DFT-r2SCAN run on Mn2FeVN4 [P4/mmm], neutral N vacancy finished: change of the net moment by a vacancy = -0.69 μB
r2SCAN+rVV10 run on BaO3 (101) surface [#113] finished: surface energy = 0.7 J/m2
r2SCAN+rVV10 run on Hg3CdO4 [C2] finished: energy of formation = -0.7 eV/atom
DFT-r2SCAN run on Zr24Au10C12PS [P21/m] finished: volume = 17 Å³/atom
r2SCAN+rVV10 run on Nb3V [Fm-3m], (210) surface finished: surface energy = 2.7 J/m2
the study of adsorption in HSE06+D4 (starting from r2SCAN+rVV10's structures) run on Zn3BeTe4 (102) surface [#121], slab: large finished: adsorption energy of CO by HSE06+D4 = -0.86 eV
r2SCAN+rVV10 run on MgZnTe2 [P-4m2] finished: bulk modulus = 45 GPa
DFT-PBEsol run on Bi2ThHfO7 [#63] finished: volume = 15 Å³/atom